{"formula": "SrRuPF", "sg": "P4/nmm", "xc": "vdW-DF3-opt1", "density of electronic states g(E) within roughly 0.2 eV on either side of the Fermi level [states/eV per atom]": 0.291}
{"formula": "IrCuZnGa", "case": "(100) thin film, thickness ~10 Å, Li replacing the outermost Cu atoms", "xc": "DFT (LDA)", "remark": "doubtful", "density of electronic states g(E) within roughly 0.2 eV on either side of the Fermi level [states/eV per atom]": 0.363}
{"formula": "CaPtSiGe2", "sg": "I4mm", "xc": "DFT-PBEsol", "density of electronic states g(E) within roughly 0.2 eV on either side of the Fermi level [states/eV per atom]": 0.320, "shear modulus (VRH average) [GPa]": 32.99, "isotropic Young's modulus in the Voigt–Reuss–Hill (VRH) scheme [GPa]": 89.08, "single-crystal elastic constant C11 [GPa]": 132.8, "single-crystal elastic constant C12 [GPa]": 72.41, "single-crystal elastic constant C13 [GPa]": 84.40}
{"formula": "W6Mo", "sg": "Fmmm", "xc": "mBEEF", "density of electronic states g(E) within roughly 0.2 eV on either side of the Fermi level [states/eV per atom]": 0.491}
{"formula": "(0001)-oriented MoPt3Ni3 surface", "sg": "P6_3/m", "case": "4.3 Å slab", "xc": "DFT-HSE06", "density of electronic states g(E) within roughly 0.2 eV on either side of the Fermi level [states/eV per atom]": 0.663}
{"formula": "Au4CuGa", "sg": "Cmmm", "xc": "DFT-HSE06", "density of electronic states g(E) within roughly 0.2 eV on either side of the Fermi level [states/eV per atom]": 0.243}
{"formula": "ScTi2Zn6", "sg": "P6/mmm", "case": "(10-10) surface, 12.7 Å film", "xc": "r2SCAN+rVV10", "density of electronic states g(E) within roughly 0.2 eV on either side of the Fermi level [states/eV per atom]": 0.926}
{"formula": "(100)-oriented HfZrCN surface", "sg": "I-4m2", "case": "9.2 Å slab", "xc": "DFT-PBEsol", "density of electronic states g(E) within roughly 0.2 eV on either side of the Fermi level [states/eV per atom]": 0.178}
{"formula": "NbWMoSe6", "sg": "Cm", "xc": "optB88-vdW", "density of electronic states g(E) within roughly 0.2 eV on either side of the Fermi level [states/eV per atom]": 0.426}
{"formula": "CuAl4", "sg": "R-3m", "case": "(10-11) surface, 12.1 Å film", "xc": "r2SCAN+D3(BJ)", "density of electronic states g(E) within roughly 0.2 eV on either side of the Fermi level [states/eV per atom]": 0.323}
{"formula": "(11-20)-oriented In2PAs surface", "sg": "P-6m2", "case": "5.8 Å slab", "xc": "DFT-r2SCAN", "remark": "doubtful", "density of electronic states g(E) within roughly 0.2 eV on either side of the Fermi level [states/eV per atom]": 0.416}
{"formula": "(110)-oriented FeCoPdNi surface", "sg": "P4mm", "case": "3.6 Å slab", "xc": "DFT-HSE06", "density of electronic states g(E) within roughly 0.2 eV on either side of the Fermi level [states/eV per atom]": 0.215, "highest spin moment of any atom [μB]": 3.457}
{"formula": "HfZr3Pd2", "sg": "P4mm", "xc": "WC", "density of electronic states g(E) within roughly 0.2 eV on either side of the Fermi level [states/eV per atom]": 0.730}
{"formula": "ScCo4Sn2Ge4", "sg": "I-42m", "case": "(001) surface, 8.3 Å film", "xc": "DFT-HSE06", "density of electronic states g(E) within roughly 0.2 eV on either side of the Fermi level [states/eV per atom]": 0.236}
{"formula": "Nb2MnPd", "sg": "P4/mmm", "xc": "BLYP", "density of electronic states g(E) within roughly 0.2 eV on either side of the Fermi level [states/eV per atom]": 0.766, "mean carrier speed at the Fermi energy [10⁵ m/s]": 3.209}
{"formula": "Ta2AlC MAX phase", "xc": "r2SCAN+SOC", "density of electronic states g(E) within roughly 0.2 eV on either side of the Fermi level [states/eV per atom]": 0.331}
{"formula": "(100)-oriented HfMoO4 surface", "sg": "Cmmm", "case": "10.0 Å slab", "xc": "DFT-PBEsol", "density of electronic states g(E) within roughly 0.2 eV on either side of the Fermi level [states/eV per atom]": 0.417, "spin polarization near the Fermi level [%]": 90.66, "highest spin moment of any atom [μB]": 1.327}
{"formula": "(11-20)-oriented IrCo4Ni3 surface", "sg": "P3m1", "case": "5.1 Å slab", "xc": "BLYP", "density of electronic states g(E) within roughly 0.2 eV on either side of the Fermi level [states/eV per atom]": 1.480, "spin polarization near the Fermi level [%]": -58.51, "highest spin moment of any atom [μB]": 1.865}
{"formula": "(100)-oriented ScRhPtSn surface", "sg": "I-4m2", "case": "6.3 Å slab", "xc": "DFT-PBEsol", "density of electronic states g(E) within roughly 0.2 eV on either side of the Fermi level [states/eV per atom]": 0.621}
{"formula": "(11-20)-oriented PtPdAgB surface", "sg": "R3m", "case": "6.1 Å slab", "xc": "BLYP", "remark": "doubtful", "density of electronic states g(E) within roughly 0.2 eV on either side of the Fermi level [states/eV per atom]": 0.266}
{"formula": "PuSb", "sg": "Fm-3m", "case": "(001) surface, 12.3 Å film", "xc": "HSE12", "density of electronic states g(E) within roughly 0.2 eV on either side of the Fermi level [states/eV per atom]": 0.103, "spin polarization near the Fermi level [%]": 78.15, "highest spin moment of any atom [μB]": 4.873}
{"formula": "(110)-oriented CoNi4Al5 surface", "sg": "C2/m", "case": "7.6 Å slab", "xc": "DFT-r2SCAN", "density of electronic states g(E) within roughly 0.2 eV on either side of the Fermi level [states/eV per atom]": 0.472}
{"formula": "Zn3Sb2", "sg": "P-1", "xc": "DFT-r2SCAN", "density of electronic states g(E) within roughly 0.2 eV on either side of the Fermi level [states/eV per atom]": 0.026}
{"formula": "YTiNbIr2", "sg": "I-4m2", "xc": "DFT-PBEsol", "density of electronic states g(E) within roughly 0.2 eV on either side of the Fermi level [states/eV per atom]": 0.670, "shear modulus (VRH average) [GPa]": 50.54, "isotropic Young's modulus in the Voigt–Reuss–Hill (VRH) scheme [GPa]": 137.9, "single-crystal elastic constant C11 [GPa]": 239.6, "single-crystal elastic constant C12 [GPa]": 124.9, "single-crystal elastic constant C13 [GPa]": 138.9}